First-principles data

HSE06 predicts that Ag2 Mo1 O12 Te4 (C2/c, #15) has a calculated direct band gap of 3.37 eV, a calculated SOC-corrected band gap of 3.31 eV and a calculated minimum vertical band gap in the presence of SOC of 3.33 eV. HSE06 predicts that Lu2ZnO4 (C2/m) has a calculated direct band gap of 4.40 eV and a calculated SOC-corrected band gap of 4.35 eV. r²SCAN predicts that F5 Rb1 Te1 (Pnma, #62) has a calculated direct band gap of 5.72 eV and a calculated SOC-corrected band gap of 5.61 eV. r2SCAN+rVV10 predicts that C14H18Cl2N2O2 (P-1, #2) has a calculated direct band gap of 3.13 eV.